zinc-blende SiGe in F-43m, Mn on Si's site, an ordered alloy, in its lowest form at each charge by HSE06 hybrid DFT (remark: not checked against measurements) => thermodynamic transition level ε(-1/-2) relative to the valence band maximum at a hydrostatic volumetric strain of -1.5% 0.690 eV, thermodynamic transition level ε(-1/-2) relative to the valence band maximum at a hydrostatic volumetric strain of +1.5% 0.667 eV, ε(-1/-2) − E_VBM at -2% (001) biaxial strain, lowest-energy orientation 0.693 eV, ε(-1/-2) − E_VBM at +2% (001) biaxial strain, lowest-energy orientation 0.617 eV, Fermi level above E_V at which the stable charge state changes between -1 and -2, for the lowest-energy defect orientation at +1% strain under uniaxial stress along [110] 0.664 eV
interstitial H2 in an amorphous In–Ga–Zn oxide with atomic ratio In:Ga:Zn = 2:3:1, mean over sites beside voids by HSE06 (relaxed in HSE06) (remark: a learned potential made the glass; not checked against measurements) => lowest one-step dissociation barrier of H2 to M–H and O–H (charge 0) 0.63 eV, lowest barrier for an elementary H2 migration step at charge 0 1.01 eV
amorphous In-Ga-Zn oxide (In:Ga:Zn = 1:2:1), Ga atom (with a share of the trapped electrons; neighbours O at 1.86, 1.87 and 1.87 Å; nearest metal Ga at 2.58 Å; 1.6 Å from the defect) at an O vacancy (charge 0; the missing O was bonded to 2 Ga and 1 Zn; nearest metals Ga at 1.5 Å, Ga at 1.6 Å, Zn at 2.1 Å, Zn at 3.4 Å and Ga at 3.5 Å) by LAK ΔSCF on r2SCAN geometries (remark: not checked against measurements; a learned potential made the glass) => ΔE_B(Ga 2p) with respect to the pristine-film Ga average -0.44 eV
HfZrO4 in Pc, Pt on Hf's site, an ordered alloy, in its lowest form at each charge by HSE06 hybrid DFT (remark: the supercell may bias an open shell's anisotropy; not checked against measurements) => thermodynamic transition level ε(0/-1) relative to the valence band maximum at a hydrostatic volumetric strain of -1.5% 2.885 eV, thermodynamic transition level ε(0/-1) relative to the valence band maximum at a hydrostatic volumetric strain of +1.5% 2.902 eV, CTL (0/-1) referenced to the valence band edge, -2% in-plane biaxial strain on (001) 2.792 eV, CTL (0/-1) referenced to the valence band edge, +2% in-plane biaxial strain on (001) 3.033 eV, (0/-1) charge transition level above the VBM at -1% strain under uniaxial stress along [100] 2.839 eV, (0/-1) charge transition level above the VBM at +1% strain under uniaxial stress along [100] 2.943 eV
monoclinic Ga2O3, N substitutional on O (N_O), threefold (two tetrahedral Ga neighbors) O site, charge -1, no free-carrier scattering, 1e20 defects/cm³, averaged over directions by PBEsol (partly with r2SCAN force constants) + T-matrix and Boltzmann transport (remark: the same calculation in r2SCAN missed its lab check on dopants that give free carriers; the defect's scattering is probably a little low) => κ_ph at room temperature for a 20 nm phonon-boundary scattering length 5.61 W m⁻¹ K⁻¹, κ_ph at room temperature for a 100 nm phonon-boundary scattering length 9.12 W m⁻¹ K⁻¹, κ_ph at room temperature for a 1000 nm phonon-boundary scattering length 13.7 W m⁻¹ K⁻¹
Co(0001): cyclo[CH2CH2CH2CH2CHCH]* → cyclo[CH2CH2CH2CHCHCH]* + H* by RPBE//rev-vdW-DF2 (remark: not checked against measurements) => ΔE_r (each adsorbed species calculated separately) -0.17 eV
low-density amorphous InGaZnO4 (5.24 g/cm³), Ga atom (with a share of the trapped electrons; neighbours O at 1.90, 1.92 and 1.96 Å; nearest metal In at 2.70 Å; 2.69 Å from the defect) at interstitial H (charge -1; as a hydroxyl; nearest metals Zn at 2.4 Å, Zn at 2.4 Å, Ga at 2.7 Å, In at 3.0 Å and Zn at 3.4 Å) by LAK on r2SCAN geometries (remark: such values missed their lab check; a learned potential made the glass; metals trap two of the electrons, and in HSE06 such forms are almost never as stable as charge +1; includes a lasting rearrangement of the glass) => C_Q(⁷¹Ga) 18.3 MHz, η (EFG) 0.82
ordinary-density a-SiO2 constructed with a bond-switching algorithm, reaction Si-O + H2O → Si-OH + H-O of one molecule with one Si-O bond, at one 1.62 Å bond picked as typical, with the attacked Si bonded to 4 O, and the leaving O to 2 Si at an angle of 157° to the bond by r2SCAN+rVV10 (remark: not checked against measurements; the glass is a bond-switching model) => pre-reaction complex (PRC) formation energy from the free gas molecule and the empty glass host -0.43 eV
polar Pca2₁ ZrO2 containing Sr on 6.25% of cation sites together with compensating O-site vacancies on 3.12% of O sites, (111) film at -2% biaxial strain, one quasi-random Zr30Sr2O62 cell by DFT (PBEsol) (remark: not checked against measurements) => unit-cell parameter a 5.238 Å, b-axis lattice parameter 5.036 Å, unit-cell parameter c 5.104 Å
anatase TiO2 with 1 Ca for Ti and 2 interstitial H in 8 formula units, lowest arrangement found, stress-free, space group P1, the ideal anatase cell's axes a ≤ b, single domain at 0 K and fixed strain by DFT (PBEsol) (remark: the same calculation in r2SCAN+rVV10 missed its lab check; the cell is polar, so this may be a frozen ferroelectric's response) => lowest principal static dielectric constant 22.9, middle eigenvalue of the static dielectric tensor 37.1, largest principal static dielectric constant 46.7
bare Cu(111) surface, reaction SiMe2(nOct)(NMe2) → C12H28NSi* + H* (by C-H scission; SiMe2(nOct)(NMe2) = (dimethylamino)dimethyl(octyl)silane), 1.48 nm² cell, gas at 10 Pa by transition-state theory on rev-vdW-DF2//r2SCAN+rVV10 (remark: this method missed its lab check on sticking probabilities; assumes that the H is carried off; crowded by its periodic images) => log10 of the site-normalized net reaction rate in s⁻¹ at 150 °C, with competing channels neglected -1.8, log10 of the site-normalized net reaction rate in s⁻¹ at 250 °C, with competing channels neglected -2.2, log10 of the site-normalized net reaction rate in s⁻¹ at 350 °C, with competing channels neglected -2.6, log10 of the site-normalized net reaction rate in s⁻¹ at 450 °C, with competing channels neglected -2.8
wurtzite AlN in P63mc, C on N's site next to a vacancy of N, charge +3, spin 1/2, about Cs symmetry by PBEsol on HSE06 geometries => N↑ − N↓ summed over all Al atoms 0.11 electrons, N↑ − N↓ summed over all C atoms 0.55 electrons, N↑ − N↓ summed over all N atoms 0.34 electrons
Cl loss from adsorbed MoO2(NH)Cl to give MoO2(NH)* and Cl* on β-Mo2N(001) with Mo/N termination by r2SCAN+rVV10//rev-vdW-DF2 (remark: the same calculation in rev-vdW-DF2 missed its lab check; the program warned about an electronic state) => forward barrier E_a,fwd, referenced to the adsorbed reactant 0.21 eV
N at the Σ3 (110) twist grain boundary in bcc Mo, interstitial, 2.37 solute atoms per nm² by r2SCAN + Landauer transport (remark: this method missed its lab check on pure metals' clean boundaries; may not be converged) => increase in resistance-area product over the clean boundary 0.162 fΩ m², resistance-area product 0.922 fΩ m², electron reflection coefficient R (mean) 51.6 %, Landauer conductance per unit cross-sectional area 0.5597 ×10¹⁵ S/m²
a 3-atom Sb cluster on monolayer h-BN, lowest flat-lying form by r2SCAN+rVV10 => shortest Sb-Sb distance in the cluster 2.70 Å, shortest distance to a surface N atom 3.49 Å, net atomic charge summed over the cluster, Bader method 0.04 e, Hirshfeld-partitioned net spin moment on the supported cluster 0.9 μ_B, binding energy of the cluster to the surface, relative to the free cluster in the same frozen geometry (positive if bound) 0.48 eV
C dangling bond on a top-layer C_Si antisite back-bonded to three C atoms near the polar-face SiO2/4H-SiC interface (model 4), 0.9 Å into the 4H-SiC from interface 1, the Si face, (0001), of 4H-SiC against SiO2, total charge 0, reaction: C-H + H2O → C-OH + H2 by r2SCAN meta-GGA (remark: one path at one site in one model; not checked against measurements) => E_rel of the initial state (ref. charge-neutral passivated site alone and free H2O) 0.02 eV, TS energy vs. isolated neutral passivated site + H2O(g) 4.70 eV
wurtzite GaN in P6_3mc, Si substitutional on N (Si_N), charge -1, no free-carrier scattering, averaged over directions by r2SCAN + T-matrix and Boltzmann transport (remark: this method missed its lab check on dopants that give free carriers; the defect's scattering is probably a little low; the change in the bonds probably reaches beyond the atoms calculated) => k_L (300 K, defect conc. 1e17 cm⁻³) 240 W m⁻¹ K⁻¹, lattice thermal conductivity at room temperature for a defect concentration of 1 × 10¹⁸ cm⁻³ 237 W m⁻¹ K⁻¹, phonon thermal conductivity at room temperature and a defect density of 1 × 10¹⁹ cm⁻³ 213 W m⁻¹ K⁻¹, phononic thermal conductivity at room temperature with 1 × 10²⁰ defects per cubic centimeter 130 W m⁻¹ K⁻¹, lattice thermal conductivity κ_L (300 K, 1e21 defects/cm³) 51.6 W m⁻¹ K⁻¹
antipolar o-HfO2 (211) film (Pbca, freestanding, 5 cation layers thick), indexed on a 10.0 × 5.2 × 5.0 Å cell, with 4 H2O taken up on each face per 89 Å² cell by r2SCAN+rVV10 (remark: not checked against measurements) => E − E_ref (ref.: bulk monoclinic P21/c with isolated H2O at 0 K) 167.1 meV per cation, energy of the uncleaved crystal above the bulk monoclinic phase (space group P21/c) 24.0 meV per cation
amorphous mixed oxide of indium, gallium and zinc in the atomic proportions 2:1:2, Ga atom (bonded to 4 O; to 5 O without the defect; 3.05 Å from the defect) at an O vacancy (charge +2; the missing O was bonded to 2 In and 1 Zn; nearest metals In at 2.1 Å, In at 2.4 Å, Zn at 2.7 Å, Ga at 3.1 Å and Zn at 3.4 Å) by HSE06 on r2SCAN geometries (remark: such values missed their lab check; a learned potential made the glass) => C_Q(⁷¹Ga) 13.4 MHz
amorphous Al2O3 with 7.2 OH per nm², carrying the product of MoF6 → MoF5* + F* (with one of the surface's O pulled off it and onto the Mo in the product's settled form, so that the unit has no bond to the surface), H2 adsorbed, 1.11 nm² cell, gas at 10 Pa by transition-state theory on r2SCAN+rVV10 (remark: not checked against measurements; one patch of a glass that a learned potential made; the precursor's own reaction is doubtful; the slab has a lower form) => log10 θ_eq of the intact molecule at 250 °C, neglecting reactions -8.2
the gas-phase ion-pair formation e⁻ + GaCl(NH2) → Ga(NH2)⁺ + Cl⁻ + e⁻ by CCSD(T)//ωB97X-D3(BJ) (remark: not checked against measurements) => thermochemical threshold at 0 K 7.45 eV
aqueous half-reaction [CuI(H2O)4]⁺ + e⁻ ⇌ [CuI(H2O)3] + H2O by ωB97M-V/SMD//B3LYP-D4 with no outer waters and a literature proton hydration energy (remark: this method missed its lab check; the method's mean absolute error on like measurements is 0.49 V) => standard-state reduction potential referenced to SHE 0.91 V
an isolated pair of neutral Cu and As atoms, lowest electronic state found, positive if the As end is positive by scalar-relativistic r2SCAN => electric dipole moment μ(r = 0.25 Å) 0.24 D, electric dipole moment μ(r = 0.3 Å) 0.22 D, electric dipole moment μ(r = 0.35 Å) 0.67 D, electric dipole moment μ(r = 0.4 Å) 0.87 D, electric dipole moment μ(r = 0.45 Å) 1.74 D, electric dipole moment μ(r = 0.5 Å) 4.40 D
InSb in F-43m, intrinsic stacking fault on (111), under 2% compressive biaxial strain in the plane, repeated every 54 Å by HSE06 on r2SCAN geometries (remark: not checked against measurements) => calculated bandgap of the fault-free crystal 0.346 eV